Simulation summary

When Hf<sub>2</sub>CrSi<sub>2</sub> (hafnium chromium silicide) (C2/m) (ferromagnetically ordered) is calculated with DFT (PBEsol), the volume is 16 Å³/atom. We ran hybrid DFT (HSE06) on Sc<sub>2</sub>Ir<sub>3</sub>PdSi<sub>4</sub> (scandium iridium palladium silicide) (P-4m2) and found that its theoretical band gap is 0.0 eV. We ran DFT (r2SCAN) on SnSbSe<sub>2</sub> (P2<sub>1</sub>/m) (ε<sub>biax</sub> = -1.5% in the (001) plane) and found that its volume is 29 Å³/atom. Measurements on unstrained B (β-rhombohedral, R-3m) find a band gap of 1.5 eV (approximate). We ran optB88-vdW on α-rhombohedral B (+2.4% equibiaxial strain in (11-20), other strain components zero) and found that its theoretical band gap is 1.5 eV.